First-principles data

crystal; space group; case; theory; mean atomic volume [Å³/atom]
Pt2CoPdNi4Si4; Amm2, #38; +1% biaxial strain in the (001) plane; SOGGA11; 13.0
Ge3Sn3S4Se2; C2/m; -; PET-MAD-S 1.6 (machine-learned potential); 23.5